formula; system; theory; remark; domain wall energy density [mJ/m²]
(213̄0) 180° domain wall in wurtzite CuI; an IDB* with a kink every 2½ cells, whose step moves those kinks; LDA on r2SCAN+rVV10 geometries; "not checked against measurements; the functionals may have ended in unlike forms of the wall; a lower form on the path isn't counted"; 18.2
the 180° domain wall on (10-10) in wurtzite AgI; the zigzag inversion boundary IDB*, at +3% biaxial strain across the polar axis; r2SCAN+rVV10; "not checked against measurements; the functionals may have ended in unlike forms of the wall"; 4